C14H12F2N6O2S (P-1) | r2SCAN+rVV10 | number of electrons in occupied 2p states per N atom 3.5 | mean energy of the filled nitrogen 2p states measured from the valence band edge -4.34 eV | number of electrons in occupied 3p states per S atom 1.5 | mean energy of the filled sulfur 3p states measured from the valence band edge -7.47 eV | number of electrons in occupied 2p states per F atom 5.3 | mean energy of the filled fluorine 2p states measured from the valence band edge -5.77 eV
Au1 Ni1 Se2 (#166) | DFT-r2SCAN | resistivity–mean free path product along the worst axis 128 ×10⁻¹⁶ Ω m²
Rb2NaMn3F12 (P-1) | r2SCAN+U | elastic modulus c$_{45}$ -0.3 GPa | elastic modulus c$_{46}$ -6.1 GPa | elastic modulus c$_{56}$ -0.2 GPa
SrLa2Bi9 (P4/mmm) | r2SCAN+rVV10 | Fermi-level DOS including spin-orbit effects 0.71 per eV per atom